DFT results

Q: What does r2SCAN meta-GGA give for CaPd2F11(112) surface (I4/mcm, No. 140) (terminated by F over 2 F, 2 F and Pd) (remark: The work function lies outside the usual range, so it may be wrong)?
A: The work function is 9.31 eV.

Q: What does r²SCAN with HSE06 band edges give for interstitial Ge in Mg2GeS4 (Pnma) (remark: further charges may be stable)?
A: The (+4/+2) transition level above the valence band is 0.57 eV, the (+4/+2) transition level below the conduction band is 2.93 eV, the (+2/0) transition level above the valence band is 2.17 eV and the (+2/0) transition level below the conduction band is 1.32 eV.